DFT results

bond-breaking attack by aqueous F⁻, with NH4⁺ present, on the Si–C bond of the low-k SiOCH model cluster Si(OH)F2–CH3, 3 further explicit waters, etchant at 1 mol/L, its parts already together, an alternative to the lowest path found, associative path; PBE0-D3(BJ)/SMD//B3LYP-D4 (remark: this method missed its lab check); maximum Gibbs energy rise from the reactants or any minimum to a later transition state at 25 °C: 153.9 kJ/mol